DFT results

1. gas-phase reaction CrO2I2 → CrO2I + I: PBE0-D3(BJ) bond dissociation enthalpy at 298 K 169.2 kJ/mol, entropy change of the reaction at 298 K and 1 bar 147 J/(mol K)
2. gas-phase reaction GeCl2(NMe3) → GeCl2 + NMe3: ωB97M(2)//PBE0-D3(BJ) (remark: not checked against measurements) bond dissociation enthalpy at 298 K 115.1 kJ/mol
3. gas-phase reaction MoO2(OEt)2 → MoO2(OEt) + OEt: ωB97M-V//PBE0-D3(BJ) (remark: not checked against measurements) bond dissociation enthalpy at 298 K 392.2 kJ/mol, Gibbs energy change on reaction at 298 K and 1 bar 332 kJ/mol, Gibbs energy change on reaction at 500 K and 1 bar 290 kJ/mol, Gibbs energy change on reaction at 700 K and 1 bar 247 kJ/mol
4. gas-phase reaction PFCl2 → PCl2 + F: ωB97M(2)//PBE0-D3(BJ) bond dissociation enthalpy at 298 K 486.7 kJ/mol
5. gas-phase reaction MoCpH(CO)3 → MoCpH(CO)2 + CO: ωB97M(2)//PBE0-D3(BJ) (remark: this method missed its lab check; a ground state's spin is unsure) bond dissociation enthalpy at 298 K 215.5 kJ/mol
6. the gas-phase reaction NbOI3 → NbOI2 + I: ωB97M(2)//PBE0-D3(BJ) (remark: not checked against measurements) bond dissociation enthalpy at 298 K 298.1 kJ/mol
7. gas-phase reaction ZnCl(O2CH) → ZnCl + O2CH: ωB97M-V//PBE0-D3(BJ) (remark: not checked against measurements) bond dissociation enthalpy at 298 K 431.9 kJ/mol, Gibbs energy change on reaction at 298 K and 1 bar 383 kJ/mol, Gibbs energy change on reaction at 500 K and 1 bar 348 kJ/mol, Gibbs energy change on reaction at 700 K and 1 bar 313 kJ/mol
8. the gas-phase reaction TiFCl3 → TiCl3 + F: CCSD(T)//PBE0-D3(BJ) bond dissociation enthalpy at 298 K 530.0 kJ/mol
9. gas-phase reaction ZrCl4(thf) → ZrCl4 + THF, thf: tetrahydrofuran: ωB97M-V//PBE0-D3(BJ) (remark: not checked against measurements) bond dissociation enthalpy at 298 K 92.3 kJ/mol, Gibbs energy change on reaction at 298 K and 1 bar 45 kJ/mol, Gibbs energy change on reaction at 500 K and 1 bar 12 kJ/mol, Gibbs energy change on reaction at 700 K and 1 bar -20 kJ/mol
10. gas-phase reaction Pb(OEt)4 → Pb(OEt)3 + OEt: r2SCAN-D4//PBE0-D3(BJ) (remark: not checked against measurements) bond dissociation enthalpy at 298 K 148.0 kJ/mol
11. gas-phase reaction Zn(NHtBu)2 → Zn(NHtBu) + NHtBu: ωB97M-V//PBE0-D3(BJ) (remark: not checked against measurements) bond dissociation enthalpy at 298 K 332.6 kJ/mol, Gibbs energy change on reaction at 298 K and 1 bar 274 kJ/mol, Gibbs energy change on reaction at 500 K and 1 bar 231 kJ/mol, Gibbs energy change on reaction at 700 K and 1 bar 189 kJ/mol
12. gas-phase reaction TaF4(OEt) → TaF3(OEt) + F: CCSD(T)//PBE0-D3(BJ) bond dissociation enthalpy at 298 K 589.7 kJ/mol
13. gas-phase reaction Zn(SiH3)2 → Zn(SiH3) + SiH3: PBE0-D3(BJ) bond dissociation enthalpy at 298 K 266.6 kJ/mol, entropy change of the reaction at 298 K and 1 bar 160 J/(mol K)
14. gas-phase reaction WCl4(OiPr)2 → WCl3(OiPr)2 + Cl: ωB97M-V//PBE0-D3(BJ) (remark: the functionals disagree widely) bond dissociation enthalpy at 298 K 234.9 kJ/mol, Gibbs energy change on reaction at 298 K and 1 bar 187 kJ/mol, Gibbs energy change on reaction at 500 K and 1 bar 155 kJ/mol, Gibbs energy change on reaction at 700 K and 1 bar 123 kJ/mol
15. gas-phase reaction Ir(Me-amd)3 → Ir(Me-amd)2 + Me-amd, Me-amd: N,N'-dimethylacetamidinato: PBE0-D3(BJ) (remark: not checked against measurements) bond dissociation enthalpy at 298 K 264.0 kJ/mol, entropy change of the reaction at 298 K and 1 bar 197 J/(mol K)
16. gas-phase reaction Sn(NMe2)3(OH) → Sn(NMe2)3 + OH: r2SCAN-D4//PBE0-D3(BJ) (remark: not checked against measurements) bond dissociation enthalpy at 298 K 322.1 kJ/mol
17. gas-phase reaction Zr(NEtMe)4 → Zr(NEtMe)3 + NEtMe: ωB97M(2)//PBE0-D3(BJ) (remark: not checked against measurements) bond dissociation enthalpy at 298 K 375.2 kJ/mol
18. gas-phase reaction LaCp2(SiH3) → LaCp2 + SiH3: PBE0-D3(BJ) (remark: not checked against measurements) bond dissociation enthalpy at 298 K 247.7 kJ/mol, entropy change of the reaction at 298 K and 1 bar 135 J/(mol K)
19. gas-phase reaction Ga(NH2) → Ga + NH2: ωB97M-V//PBE0-D3(BJ) (remark: not checked against measurements) bond dissociation enthalpy at 298 K 358.9 kJ/mol, Gibbs energy change on reaction at 298 K and 1 bar 326 kJ/mol, Gibbs energy change on reaction at 500 K and 1 bar 303 kJ/mol, Gibbs energy change on reaction at 700 K and 1 bar 279 kJ/mol
20. gas-phase reaction Sn(NEtMe)4 → Sn(NEtMe)3 + NEtMe: ωB97M-V//PBE0-D3(BJ) (remark: not checked against measurements) bond dissociation enthalpy at 298 K 245.4 kJ/mol, Gibbs energy change on reaction at 298 K and 1 bar 183 kJ/mol, Gibbs energy change on reaction at 500 K and 1 bar 140 kJ/mol, Gibbs energy change on reaction at 700 K and 1 bar 97 kJ/mol
21. gas-phase reaction GaF3(PMe3) → GaF3 + PMe3: ωB97M-V//PBE0-D3(BJ) (remark: this method missed its lab check) bond dissociation enthalpy at 298 K 156.2 kJ/mol, Gibbs energy change on reaction at 298 K and 1 bar 113 kJ/mol, Gibbs energy change on reaction at 500 K and 1 bar 81 kJ/mol, Gibbs energy change on reaction at 700 K and 1 bar 49 kJ/mol
22. gas-phase reaction Ta(NtBu)(OEt)3 → Ta(NtBu)(OEt)2 + OEt: PBE0-D3(BJ) (remark: not checked against measurements) bond dissociation enthalpy at 298 K 454.4 kJ/mol, entropy change of the reaction at 298 K and 1 bar 217 J/(mol K)
23. the gas-phase reaction Hf(NMe2)(OiPr)3 → Hf(NMe2)(OiPr)2 + OiPr: ωB97M(2)//PBE0-D3(BJ) (remark: not checked against measurements) bond dissociation enthalpy at 298 K 500.6 kJ/mol
24. gas-phase reaction Mg(acac)2(NMe3) → Mg(acac)2 + NMe3, acac: acetylacetonato: ωB97M(2)//PBE0-D3(BJ) (remark: not checked against measurements) bond dissociation enthalpy at 298 K 68.5 kJ/mol
25. gas-phase reaction Fe(C6H6)(C4H6) → Fe(C4H6) + C6H6, C4H6: butadiene: PBE0-D3(BJ) (remark: not checked against measurements) bond dissociation enthalpy at 298 K 142.7 kJ/mol, entropy change of the reaction at 298 K and 1 bar 204 J/(mol K)
26. gas-phase reaction SO2Cl2 → SO2Cl + Cl: r2SCAN-D4//PBE0-D3(BJ) (remark: not checked against measurements) bond dissociation enthalpy at 298 K 245.8 kJ/mol
27. gas-phase reaction Nb(O)Et3 → Nb(O)Et2 + Et: r2SCAN-D4//PBE0-D3(BJ) (remark: not checked against measurements) bond dissociation enthalpy at 298 K 240.3 kJ/mol
28. the gas-phase reaction As(NMe2)2 → As(NMe2) + NMe2: ωB97M(2)//PBE0-D3(BJ) (remark: not checked against measurements; a ground state's spin is unsure) bond dissociation enthalpy at 298 K 237.7 kJ/mol
29. gas-phase reaction Mo(C4H6)(CO)4 → Mo(C4H6)(CO)3 + CO, C4H6: butadiene: CCSD(T)//PBE0-D3(BJ) bond dissociation enthalpy at 298 K 127.4 kJ/mol
30. gas-phase reaction SiH3(vinyl) → SiH3 + vinyl: ωB97M(2)//PBE0-D3(BJ) (remark: not checked against measurements) bond dissociation enthalpy at 298 K 407.4 kJ/mol
31. gas-phase reaction AlEt3(NMe3) → AlEt3 + NMe3: ωB97M(2)//PBE0-D3(BJ) (remark: this method missed its lab check) bond dissociation enthalpy at 298 K 115.3 kJ/mol
32. the gas-phase reaction RhCp(chd) → RhCp + chd, chd: 1,3-cyclohexadiene: PBE0-D3(BJ) (remark: not checked against measurements) bond dissociation enthalpy at 298 K 326.5 kJ/mol, entropy change of the reaction at 298 K and 1 bar 194 J/(mol K)